crystal  symmetry  system  functional  remark  result
heidornite (Na₂Ca₃B₅O₈(SO₄)₂(OH)₂Cl)  -  Mg dopant on a Na site  HSE  -  (+/0) level relative to the valence band maximum 6.42 eV; donor ionization energy (+/0) 1.09 eV; acceptor ionization energy (0/-) 6.61 eV; (0/-) level's depth below the conduction band minimum 0.90 eV
kesterite-type copper zinc tin selenide  -  N dopant on a Se site  r2SCAN with HSE06 band edges  -  acceptor ionization energy (0/-) 0.03 eV; (0/-) level's depth below the conduction band minimum 0.75 eV
BaNdGaO₄  #19  Nd on the Ba site  HSE  4f levels left out  (+/-) level relative to the valence band maximum 4.44 eV; (+/-) level's depth below the conduction band minimum 1.04 eV
NaCdAs  Pnma  O on As's site  r2SCAN with HSE06 band edges  -  (+/0) level relative to the valence band maximum 0.23 eV; donor ionization energy (+/0) 0.00 eV
Mg3HgSe4  P-43m  interstitial Se  r2SCAN+rVV10 with HSE06 band edges  -  (2+/+) level relative to the valence band maximum 0.39 eV; (2+/+) level's depth below the conduction band minimum 1.95 eV; (+/0) level relative to the valence band maximum 0.53 eV; donor ionization energy (+/0) 1.80 eV
Cu₂CdSnSe₂S₂  #42  H at an interstitial site  HSE  -  (+/0) level relative to the valence band maximum 0.86 eV; donor ionization energy (+/0) 0.00 eV
BaGeOF₄  #57  F on the O site  HSE  -  (+/-) level relative to the valence band maximum 4.44 eV; (+/-) level's depth below the conduction band minimum 1.84 eV
FeSi₄As₄  #1  vacant As site, site 1a at 0.16 0.02 0.31  r2SCAN with HSE06 band edges  further charges may be stable  (+/0) level relative to the valence band maximum 0.73 eV; donor ionization energy (+/0) 1.01 eV; acceptor ionization energy (0/-) 0.99 eV; (0/-) level's depth below the conduction band minimum 0.76 eV; (-/3-) level relative to the valence band maximum 1.37 eV; (-/3-) level's depth below the conduction band minimum 0.38 eV
Zn₄Se₃S  #160  vacant Zn site, site 3a at 0 0 0.25  HSE  -  (-/2-) level relative to the valence band maximum 0.93 eV; (-/2-) level's depth below the conduction band minimum 1.54 eV
HgCd₃S₄  #215  vacant S site  r2SCAN+rVV10 with HSE06 band edges  -  (2+/0) level relative to the valence band maximum 0.88 eV; (2+/0) level's depth below the conduction band minimum 0.79 eV
cubic diamond (carbon)  -  substitutional Gd  r2SCAN with HSE06 band edges  4f levels left out  (2+/+) level relative to the valence band maximum 0.20 eV; (2+/+) level's depth below the conduction band minimum 5.11 eV; (+/0) level relative to the valence band maximum 1.41 eV; donor ionization energy (+/0) 3.90 eV; acceptor ionization energy (0/-) 2.48 eV; (0/-) level's depth below the conduction band minimum 2.82 eV
LiBeN  #14  vacant N site  r2SCAN with HSE06 band edges  -  acceptor ionization energy (0/-) 3.90 eV; (0/-) level's depth below the conduction band minimum 0.00 eV
CdIn4As4S  R3m  As on S's site  HSE  -  acceptor ionization energy (0/-) 0.04 eV; (0/-) level's depth below the conduction band minimum 0.44 eV
CaSn₂F₆  #2  F self-interstitial  HSE  -  (+/-) level relative to the valence band maximum 2.02 eV; (+/-) level's depth below the conduction band minimum 2.28 eV
orthorhombic tungstia  #60  vacant O site, site 8d at 0.22 0.49 0.01  DD-RSH-CAM  further charges may be stable  (2+/+) level relative to the valence band maximum 3.74 eV; (2+/+) level's depth below the conduction band minimum 0.02 eV; (+/0) level relative to the valence band maximum 3.75 eV; donor ionization energy (+/0) 0.00 eV
Sc(TeO₃)F  #52  Zr dopant on a Sc site, site 4c at 0.25 0 0.18  HSE  -  (+/-) level relative to the valence band maximum 3.63 eV; (+/-) level's depth below the conduction band minimum 0.96 eV
lead zirconate titanate 50/50  #160  vacant Zr site  HSE  -  (+/0) level relative to the valence band maximum 0.79 eV; donor ionization energy (+/0) 3.11 eV; (0/4-) level relative to the valence band maximum 0.94 eV; (0/4-) level's depth below the conduction band minimum 2.96 eV
Mg2Pt3O8  C2/m  Cl on O's site, site 4i at 0.4 0 0.63  r2SCAN with HSE06 band edges  further charges may be stable  (+/0) level relative to the valence band maximum 1.99 eV; donor ionization energy (+/0) 1.06 eV
monoclinic hafnium(IV) oxide  #14  In dopant on a Hf site adjacent to a Zr dopant on a Hf site  HSE  -  (+/0) level relative to the valence band maximum 0.31 eV; donor ionization energy (+/0) 5.38 eV; acceptor ionization energy (0/-) 0.56 eV; (0/-) level's depth below the conduction band minimum 5.13 eV
Y2Mo3O12  Pba2  O vacancy  DD-RSH-CAM  further charges may be stable  (2+/+) level relative to the valence band maximum 3.68 eV; (2+/+) level's depth below the conduction band minimum 3.34 eV; (+/0) level relative to the valence band maximum 5.69 eV; donor ionization energy (+/0) 1.33 eV
La₂WO₆  #31  C dopant on an O site, site 4b at 0.24 0.8 0.23  HSE  -  (4+/3+) level relative to the valence band maximum 2.91 eV; (4+/3+) level's depth below the conduction band minimum 1.42 eV; (0/2-) level relative to the valence band maximum 3.13 eV; (0/2-) level's depth below the conduction band minimum 1.21 eV
HgBeS₂  #33  Li dopant on a Hg site  r2SCAN with HSE06 band edges  -  (+/-) level relative to the valence band maximum 0.47 eV; (+/-) level's depth below the conduction band minimum 2.10 eV
Cd3ZnTe4  P-43m  interstitial H  r2SCAN+rVV10 with HSE06 band edges  -  (+/-) level relative to the valence band maximum 1.02 eV; (+/-) level's depth below the conduction band minimum 0.69 eV
wurtzite aluminium nitride  #186  Ti dopant on an Al site adjacent to a Zr dopant on an Al site  PBE0  -  (2+/+) level relative to the valence band maximum 3.19 eV; (+/0) level relative to the valence band maximum 4.47 eV; acceptor ionization energy (0/-) 5.11 eV; (-/2-) level relative to the valence band maximum 5.90 eV